DFT results

Rb$_2$SiSb$_2$ (Ibam) was studied in r²SCAN+rVV10, where its D$_{calc}$ equals 3.81 g/cm³, its formation energy with respect to competing phases equals 50 meV per atom and its E$_{coh}$ equals 2.81 eV atom⁻¹.
Within DFT-r2SCAN, the TaNiB(112) surface (Pnma) (spin polarisation off) is found to have a γ$_{surf}$ of 3.28 J/m2.
Within DFT-r2SCAN, ThSiO4 (Ia-3d) is found to have a computed bandgap energy of 2.81 eV.
The (10-10) surface of Er6RuPd2 (P-62m) was studied in DFT-r2SCAN, where its γ$_{surf}$ equals 1.03 J/m2.